Cd2Hg2Zn3Te7 [#160]; AM05 (remark: doubtful: it includes the strain energy of another functional's geometry); E_form -0.3 eV atom⁻¹
Ni3Au2Bi [#187]; DFT-LDA (remark: doubtful: it includes the strain energy of another functional's geometry); E_form 0.1 eV atom⁻¹
TiVGe2Si2 [#5]; DFT (PBEsol); E_form -0.5 eV atom⁻¹
MgTi2C [#166]; r2SCAN+SOC; E_form -0.6 eV atom⁻¹